Simulation summary

Ba₆N₂Se₃ in R3̄c (temperature: 600, bands: hse06, carriers: holes, doping: 19) was studied in AMSET without the carriers' screening of phonons (r2SCAN's bands fitted to HSE06's, with spin-orbit coupling), where its AMSET hole drift mobility at T = 600 K equals 1 cm2/V·s, its hole mobility μh at 600 K along the second-highest-mobility axis (AMSET) equals 0.0 cm2/V·s, its fraction of hole scattering due to polar phonons in the pure crystal at 600 K equals 96 %, its inverse hole lifetime due to polar phonons in the impurity-free crystal at 600 K equals 839.0 per ps, its μh (p = 10¹⁹ cm⁻³, 600 K, AMSET) equals 1 cm2/V·s and its p-type conductivity at p = 10¹⁹ cm⁻³ and 600 K (AMSET) equals 1 S/cm.